Computed values

1. disordered RuO2 layer on Ru(0001), with 3.8 OH per nm² (a model of ruthenium's native oxide) versus amorphous SiO2 with 4.1 OH per nm², initial uptake of tricarbonyl(trimethylenemethane)ruthenium after the inhibitor (dimethylamino)trimethylsilane (100 Pa; a layer with a one-molecule gap in each cell wherever it stays), p_precursor = 10 Pa: transition-state theory on rev-vdW-DF2//r²SCAN+rVV10 (no better than guessing on published processes) (remark: this method missed its lab check on sticking probabilities; first steps on ideal surfaces, not a film's selectivity; one patch of a glass that a learned potential made; the reference surface relaxed to a lower form; the slab has a lower form; this approach missed its lab check on selectivity; uptake on SiO2 is rough; uptake on oxidised Ru is rough) base-10 logarithm of the oxidized-Ru-to-SiO₂ uptake rate ratio at 150 °C 3.9